DFT results

Within GGA-PBEsol, a (100) slab of LiNaO₄Se [I4̄, tetragonal] (slab thickness = 10.5 Å) is found to have a surface energy per unit area of 0.3 J m-2.
Gallium at the aluminum position (Ga_Al) in Al₂Mo₅Ti [R3̄m, rhombohedral] (sublattice concentration 1/8) was studied in PET-OMat-S (machine-learned potential), where its ΔE_sub equals 0.3 eV.
A (010) slab of Ba₂Br₂CN₂ [C2/m, monoclinic] (slab thickness = 9.2 Å) was studied in LDA (remark: doubtful: it includes the strain energy of another functional's geometry), where its surface energy per unit area equals 0.4 J m-2.
A neutral indium-on-phosphorus antisite (In_P) (site 2 of 3) in ordered InP₀.₅Sb₀.₅ [Pm, monoclinic] (periodic cell with 24 atoms) was studied in HSE06, where its calculated ε(lowest unoccupied) − ε(highest occupied) equals 0.000 eV.